At the r²SCAN on HSE06 geometries level, an iron-for-hafnium substitution (Fe(Hf)) in monoclinic HfO₂ (charge +2, spin 3, about C1 symmetry, nucleus: Hf with 7 O at 2.02 to 2.23 Å, 3.91 Å from the atom with the most spin) (remark: a lower, rearranged state exists) shows a net spin on the atom (in its Voronoi cell) of -0.020 electrons. At the B2GP-PLYP-D3(BJ)//ωB97X-D3(BJ) level, the gas-phase dissociation Co(CO)(NO)(CNMe) → Co(NO)(CNMe) + CO (CNMe: methyl isocyanide) (remark: not checked against measurements) shows a bond dissociation energy at 0 K of 1.43 eV. According to ωB97M-V//r²SCAN+rVV10 with a CCSD(T) cluster correction, the etch step (*O)3Si(OH) + HBr(g) → (*O)3SiBr + H2O(g) (HBr replacing OH) on a-SiO₂ surface, OH coverage 4.1 nm⁻² (at a site where one Si atom starts bonded to O at 1.59, O at 1.61, O at 1.64, O at 1.65 Å, 1.45 nm² cell) (remark: not checked against measurements; one patch of a glass that a learned potential made; one site of one small amorphous model; the surface is metastable, as it has a lower form) has an adsorption energy before reaction (negative if bound) of -0.34 eV, a reaction energy (from the separated reactants to the separated products) of 0.59 eV, a reaction energy (from the separated reactants to the adsorbed products, before desorption) of 0.38 eV and a desorption energy of the gaseous product of 0.21 eV. According to ωB97M-V//ωB97X-D3(BJ), gaseous CoH(CO)2 (name: dicarbonylhydridocobalt) (remark: the singlet is spin-contaminated, so the true gap may differ much) has an electronic energy of the singlet relative to the triplet of 0.44 eV. At the LAK on r²SCAN geometries level, an H atom (neighbours Ga at 1.63 Å (which has 4 O), Ga at 2.00 Å (5 O); nearest O at 2.41 and 2.53 Å) at an O vacancy holding one H (charge 0; as H on metal; the missing O was bonded to 2 In and 2 Ga; nearest metals In at 1.7 Å, Zn at 1.8 Å, Ga at 2.2 Å, Ga at 3.2 Å and Ga at 3.6 Å) in amorphous In-Ga-Zn-O (In:Ga:Zn = 2:3:1) (remark: not checked against measurements; a learned potential made the glass; it may ionize in a larger cell; this form is never the stable one in HSE06) shows an isotropic ¹H hyperfine coupling of 26.7 MHz, a principal ¹H hyperfine value (smallest in size) of 25.6 MHz, a principal ¹H hyperfine value (middle in size) of 26.0 MHz and a principal ¹H hyperfine value (largest in size) of 28.5 MHz. According to ωB97M-V/SMD//B3LYP-D4, Ti–N bond cleavage in Ti(OH)₃-NHTi(OH)₃ (a cluster model of an oxidized titanium nitride surface) by HCl in aqueous solution (3 further explicit waters, etchant at 1 mol/L, its parts already together, a path on which the metal first binds the new group) (remark: this method missed its lab check; the change with temperature is unreliable; the metal has fewer neighbors than in many solids, so may react far more easily than its film; the metal may hold too few waters; ωB97M-V's barriers on metals are below measured ones; forms with a further bridge, which can be much lower, were left out) has a Gibbs energy barrier at 80 °C (largest rise from the reactants or any minimum reached first) of 16.9 kJ/mol and a log10 of the Eyring rate per bond in s⁻¹ (80 °C, 1 mol/L of preassociated etchant) of 10.4. At the optB88-vdW//rev-vdW-DF2 level, the reaction SiCH3* → CH3* + Si* on Si-terminated C54-TiSi2(111) (remark: not checked against measurements; the surface itself rearranges) shows a reaction energy (each species adsorbed separately) of 0.30 eV. According to binary-encounter-Bethe (BEB) theory on Hartree-Fock orbitals with an ωB97M-V threshold, gaseous LuS (name: lutetium monosulfide) (remark: not checked against measurements; Hartree-Fock's electronic state may differ from DFT's) has a total electron-impact ionization cross section at 8 eV of 0.242 Å², a total electron-impact ionization cross section at 10 eV of 1.49 Å², a total electron-impact ionization cross section at 12 eV of 3.12 Å², a total electron-impact ionization cross section at 15 eV of 5.08 Å², a total electron-impact ionization cross section at 20 eV of 7.19 Å² and a total electron-impact ionization cross section at 30 eV of 9.26 Å². According to DFT (PBEsol), Al on Hf's site in a stack of amorphous HfO2 between Pt(111) electrodes (3.1 Å from the electrode's outer plane at interface 1, in the amorphous HfO2, at a site bonded to 6 O, 9.9×10¹³ per cm²) (remark: one site in one model; not checked against measurements) has a formation energy at the electrode's Fermi level (against fcc Al and hcp Hf) of 2.25 eV. At the r2SCAN meta-GGA level, a titanium-for-vanadium substitution (Ti(V)) in VSi₂ in P6₂22, No. 180 shows a relaxation volume (243-site supercell) of 4.2 Å³, a distance from the defect atom to the nearest Si atom of 2.52 Å and a Bader charge of the Ti defect atom of 1.22 e. According to HSE06+D3(BJ)//r²SCAN+rVV10, a single Ni adatom on a free monolayer of MoS2, with one top S in 16 missing (unreacted with the surface) (remark: the same calculation in r2SCAN+rVV10 missed its lab check) has a binding energy against the free atom (positive if bound) of 3.75 eV. According to B2GP-PLYP-D3(BJ)//ωB97X-D3(BJ), gaseous Ir(iPr-amd) (name: (N,N'-diisopropylacetamidinato)iridium) (remark: not checked against measurements; a ground state's spin is unsure; spin-contaminated) has an adiabatic electron affinity (the anion is rearranged) of 0.54 eV and an anion vertical detachment energy (the anion is rearranged) of 1.32 eV. At the HISS level, an oxygen monovacancy complexed with an oxygen monovacancy (V(O)–V(O)) in β-Ga₂O₃ in C2/m, No. 12 (on the O site with 3 Ga neighbours at a mean 1.87 Å and the O site with 3 Ga neighbours at a mean 1.87 Å, net spin 1 μB at charge +1 and 0 μB at charge 0, in a metastable form at charge +1) (remark: one charge is never the lowest (negative U); the host also self-traps holes; such values missed their lab check) shows a vertical emission energy if radiative (hole capture at charge 0) of 1.21 eV and a vertical photoionization energy (hole release from charge +1) of 4.19 eV. At the LAK on r²SCAN geometries level, Ge (Fd-3m) with Te on 1.56% of the Ge sites (6.8×10²⁰ cm⁻³) (periodic array of neutral dopants, at the undoped r2SCAN lattice, no spin-orbit coupling, conduction band edge taken at L) (remark: the same calculation in HSE06 missed its lab check) shows a calculated change in the band gap (undoped host with as many electrons in jellium) of -0.013 eV. According to r²SCAN-D4//ωB97X-D3(BJ), the gas-phase dissociative electron attachment e⁻ + Ti(SiCl3)Cl3 → TiCl3⁻ + SiCl3 (remark: not checked against measurements) has a thermochemical threshold energy at 0 K of -0.05 eV. According to r2SCAN meta-GGA, polar orthorhombic (Pca21) HfO2 with La on 6.25% of the cation sites and Mo on 3.12% of the cation sites (stress-free, one quasi-random Hf29La2MoO64 cell, lowest unconstrained path found for polarization reversal in 32 formula units) (remark: not checked against measurements) has a switching barrier of 32.6 meV per formula unit.